1. C54 titanium digermanide (Fddd): r2SCAN meta-GGA density of states within about 0.2 eV of the Fermi level 0.334 states/eV per atom
2. IrSn4, (100) film, about 13 Å thick, with Ga for the outermost Sn: DFT (PBEsol) (remark: doubtful) density of states within about 0.2 eV of the Fermi level 0.547 states/eV per atom
3. CoNiZnGe (F$\bar{4}$3m), (110)-oriented surface, 4.0 Å slab: DFT (PBEsol) density of states within about 0.2 eV of the Fermi level 0.592 states/eV per atom, largest spin moment on one atom 0.000 μB
4. filled beta-Mn-type Mo$_3$Pd$_2$N, (001)-oriented surface, 10.2 Å slab: r2SCAN+SOC density of states within about 0.2 eV of the Fermi level 0.603 states/eV per atom
5. BaSrPt (P3m1): HSE03 density of states within about 0.2 eV of the Fermi level 0.381 states/eV per atom
6. Cs$_2$TlMnCl$_6$, (110)-oriented film, ~8 Å thick, indexed on the ordered crystal's axes, outermost Cl replaced by I: DFT (PBEsol) density of states within about 0.2 eV of the Fermi level 0.179 states/eV per atom, spin polarisation near the Fermi level 85.57 %, largest spin moment on one atom 3.799 μB
7. Y4Au3Zn (P4/mmm), (110) surface, 5.0 Å film: HSE12s density of states within about 0.2 eV of the Fermi level 0.891 states/eV per atom
8. Sc3Ga (P63/mmc), (10-10) surface, 10.7 Å film: HSE06 hybrid DFT density of states within about 0.2 eV of the Fermi level 0.952 states/eV per atom
9. Hf$_2$Ta$_2$C$_3$ (C2/m), (001)-oriented surface, 15.9 Å slab: r2SCAN meta-GGA density of states within about 0.2 eV of the Fermi level 0.359 states/eV per atom
10. TaCo4Al5 (P4/mmm): DFT-LDA density of states within about 0.2 eV of the Fermi level 0.504 states/eV per atom
11. Sc$_2$RuIr, (110)-oriented film, thickness: approx. 9 Å: HSE06 hybrid DFT density of states within about 0.2 eV of the Fermi level 0.578 states/eV per atom
12. YCo2Si2 (I4/mmm), (100) surface, 7.7 Å film: r2SCAN meta-GGA density of states within about 0.2 eV of the Fermi level 0.773 states/eV per atom
13. YFeIrSi2 (I-4m2), (100) surface, 4.0 Å film: r2SCAN+SOC density of states within about 0.2 eV of the Fermi level 0.568 states/eV per atom, largest spin moment on one atom 2.845 μB, largest orbital moment on one atom, in size 0.066 μB
14. Mg$_4$CuZn (I422), (100)-oriented surface, 16.4 Å slab: DFT (PBEsol) (remark: doubtful) density of states within about 0.2 eV of the Fermi level 0.422 states/eV per atom
15. Ni3Fe (P4/nmm), (100) surface, 6.1 Å film: DFT (PBEsol) density of states within about 0.2 eV of the Fermi level 1.393 states/eV per atom, spin polarisation near the Fermi level -73.53 %, largest spin moment on one atom 2.876 μB
16. CrMoCN (P$\bar{3}$m1), (11$\bar{2}$0)-oriented surface, 4.1 Å slab: DFT-LDA density of states within about 0.2 eV of the Fermi level 0.780 states/eV per atom
17. Ti$_4$SnC$_2$P (P$\bar{6}$m2), (11$\bar{2}$0)-oriented surface, 4.7 Å slab: DFT-LDA density of states within about 0.2 eV of the Fermi level 0.682 states/eV per atom
18. La$_2$Ni$_2$Zn (Immm), (100)-oriented surface, 8.6 Å slab: HSE06 hybrid DFT density of states within about 0.2 eV of the Fermi level 0.664 states/eV per atom
19. Sc$_5$RhAg$_4$ (P4/mmm): HSE06 hybrid DFT (remark: doubtful) density of states within about 0.2 eV of the Fermi level 0.539 states/eV per atom
20. AuZn$_4$Ga (P4/mmm), (110)-oriented surface, 9.7 Å slab: r2SCAN+SOC (remark: doubtful) density of states within about 0.2 eV of the Fermi level 0.255 states/eV per atom
21. Nb$_2$PtGa$_3$ (P6$_3$/mmc), (10$\bar{1}$0)-oriented surface, 8.9 Å slab: r2SCAN meta-GGA density of states within about 0.2 eV of the Fermi level 0.708 states/eV per atom
22. Rh4Ni5, (100) film, about 8 Å thick ({110} on the underlying cubic axes), with Pt for the outermost Ni: DFT (PBEsol) density of states within about 0.2 eV of the Fermi level 1.872 states/eV per atom, spin polarisation near the Fermi level -15.46 %, largest spin moment on one atom 0.624 μB
23. InTeS$_2$ (R$\bar{3}$m): HSE06 hybrid DFT density of states within about 0.2 eV of the Fermi level 0.297 states/eV per atom, mean Fermi velocity 6.113 10⁵ m/s
24. Ir$_2$Rh (Immm), (001)-oriented surface, 4.0 Å slab: r2SCAN meta-GGA density of states within about 0.2 eV of the Fermi level 1.842 states/eV per atom